Calculated properties

Within rev-vdW-DF2, SiF(CH3)3 adsorbed on Mo(110) (remark: this method missed its lab check on binding energies) is found to have an adsorption free energy in the harmonic approximation at 200 °C and 10 Pa of 0.62 eV, an adsorption free energy in the harmonic approximation at 300 °C and 10 Pa of 0.85 eV and an adsorption free energy in the harmonic approximation at 400 °C and 10 Pa of 1.08 eV.
The reaction Hf(OtBu)4 → Hf(OtBu)3* + OtBu* (Hf(OtBu)4 = tetrakis(tert-butoxo)hafnium) at a full inhibitor layer of 3-hexyne (bound by hexyne → C6H9* + ½ H2; 2.7 per nm²) on bare Cu(111) surface (1.48 nm² cell, gas at 10 Pa) was studied in transition-state theory on optB88-vdW//r2SCAN+rVV10 (remark: not checked against measurements; a higher saddle may lie on the way; an unconfirmed saddle; the product can fall back, so it assumes a further step that takes 1 s; with estimated vibrations), where its log10 of the net rate per site in s⁻¹ at 150 °C, ignoring competing reactions equals -45.6, its log10 of the net rate per site in s⁻¹ at 250 °C, ignoring competing reactions equals -39.9 and its log10 of the net rate per site in s⁻¹ at 350 °C, ignoring competing reactions equals -36.0.
an individual cobalt atom adsorbed on the (110) surface of tantalum under an equibiaxial compressive strain of 1.5% was studied in PBEsol (remark: the same calculation in r2SCAN+rVV10 missed its lab check on metal adatoms; functionals disagree on its spin), where its ΔE_ads from the free atom (negative = exothermic) equals -5.589 eV.
Within PBE0-D3(BJ)/SMD//B3LYP-D4, the aqueous cleavage of the Si-O bond of SiH(OSiH3)2-OSiH3 (a cluster model of hydrogen silsesquioxane) by acid hydrolysis with H3O⁺ (3 further explicit waters, etchant at 1 mol/L, associative path) (remark: this method missed its lab check; probably too high, as the hydronium must stay beside the bond) is found to have an activation free energy at 25 °C (largest rise from the reactants or any earlier minimum) of 89.0 kJ/mol and a log10 of the per-bond transition state theory rate in s⁻¹ at 25 °C in 1 M etchant of -2.8.
Zr3Cu4Si4 (Immm, orthorhombic) (r2SCAN structure, axes a < b < c) was studied in LAK, where its ρ₀λ product along a (constant mean free path approximation) equals 23.2 ×10⁻¹⁶ Ω m², its product of bulk resistivity and electron mean free path for current along b, with constant mean free path equals 14.1 ×10⁻¹⁶ Ω m², its ρλ along the c axis at constant λ equals 20.2 ×10⁻¹⁶ Ω m² and its resistivity times electron mean free path (same λ for all states, from the directional mean of the conductivity) equals 18.4 ×10⁻¹⁶ Ω m².
Within B3LYP-D4/C-PCM, the second transition state in the aqueous cleavage of the Ge-Ge bond of Ge(GeH3)(OH)2-GeH3 (a cluster model of germanium) by F⁻ (3 further explicit waters, etchant at 1 mol/L, direct path with no adduct; at this point: H transfer) is found to have a r(Ge–Ge_leaving) of 4.093 Å and an abs(ν_imag) of 1409 1/cm.
Within r2SCAN on r2SCAN+rVV10 geometries, an S atom (in CH3S; bonded to C, and to 2 Si of the surface) of reacted MeSH (split into CH3S (on Si) and H (on Si)) on pristine NiSi(010) in the Pnma setting with b as the smallest lattice parameter (coverage 0.89 per nm²) (remark: the thin slab distorts; the surface is metastable, as it has a lower form; other products may be lower) is found to have a ground-state QTAIM charge of S of -0.71 e, a q_Bader(S) with the core hole (hole charge included) of -0.50 e and an extra electrons in the adsorbate's Bader volumes with the core hole relative to the ground state (overestimate of charge transfer) of 0.57.
Within PBEsol, tetragonal (P42/nmc) HfO2 with Al on 6.25% of the cation sites, Ce on 3.12% of the cation sites and compensating vacancies on 1.56% of the O sites (stress-free, one quasi-random Hf29Al2CeO63 cell) (remark: the same calculation in r2SCAN+rVV10 missed its lab check; the tetragonal cell is distorted, and is tetragonal only on average) is found to have a one third of the trace of the static dielectric tensor at fixed strain of 30.9, a smallest principal component of the clamped static dielectric tensor of 21.3, an intermediate principal value of the clamped static dielectric tensor of 33.6 and a largest principal static dielectric constant at fixed strain of 37.8.